Simulation summary

Q: What does r²SCAN+rVV10 give for a (100) slab of CoNb<sub>2</sub>Si<sub>2</sub> (#12) (d<sub>slab</sub> = 8.4 Å)?
A: The vacuum work function is 4.11 eV.

Task: estimate the HSE06 result for a (101) slab of Rh<sub>5</sub>SiZn<sub>4</sub> (#123) (d<sub>slab</sub> = 5.8 Å).
Answer: vacuum work function 4.23 eV

Task: estimate the r2SCAN result for a (010) slab of Ca<sub>3</sub>Sr<sub>4</sub>Zn<sub>2</sub> (#12) (d<sub>slab</sub> = 6.3 Å).
Answer: vacuum work function 2.76 eV

Task: estimate the HSEsol result for a (110) slab of N<sub>5</sub>Nb<sub>3</sub>Ti<sub>2</sub> (#139) (d<sub>slab</sub> = 4.3 Å).
Answer: vacuum work function 2.64 eV

Task: estimate the LDA result for a (11-20) slab of Al<sub>6</sub>CuPt<sub>3</sub> (#156) (d<sub>slab</sub> = 8.4 Å).
Answer: vacuum work function 4.90 eV

Task: estimate the r2SCAN result for a (100) slab of AuNb<sub>5</sub> (#65) (d<sub>slab</sub> = 6.9 Å).
Answer: vacuum work function 4.51 eV

Task: estimate the HLE17 result for a (0001) film of AlCuMg<sub>2</sub> (film thickness ~13 Å, plane indexed on the ordered lattice, Cd replacing the outermost Mg atoms).
Answer: vacuum work function 4.07 eV

Task: estimate the r²SCAN+SOC result for a (10-10) slab of Bi<sub>2</sub>GaHf<sub>6</sub> (#189) (d<sub>slab</sub> = 6.6 Å).
Answer: vacuum work function 3.88 eV

Q: What does r2SCAN give for a (001) slab of NiTa (#129) (d<sub>slab</sub> = 17.3 Å)?
A: The vacuum work function is 4.59 eV.

Q: What does LDA give for the (10-10) surface of YAu4Zn3 (R-3m) (6.4 Å film)?
A: The vacuum work function is 4.48 eV.

Task: estimate the BEEF-vdW result for a (11-20) slab of AlCaGaIr (#160) (d<sub>slab</sub> = 8.5 Å).
Answer: vacuum work function 4.21 eV

Q: What does LDA give for the (10-10) surface of Pt2In3 (P-3m1) (3.9 Å film)?
A: The vacuum work function is 4.37 eV.

Task: estimate the PBEsol result for a (110) slab of Ca<sub>2</sub>InPd (#123) (d<sub>slab</sub> = 5.0 Å).
Answer: vacuum work function 3.07 eV

Task: estimate the r²SCAN+SOC result for a (100) slab of IrB (iridium monoboride) (#129) (d<sub>slab</sub> = 17.1 Å).
Answer: vacuum work function 5.03 eV

Q: What does PBEsol give for a (110) slab of AlMoTiW (#216) (d<sub>slab</sub> = 6.6 Å)?
A: The vacuum work function is 4.58 eV.

Task: estimate the r2SCAN result for a (100) slab of CrB-type GeY (#63) (d<sub>slab</sub> = 8.5 Å).
Answer: vacuum work function 3.85 eV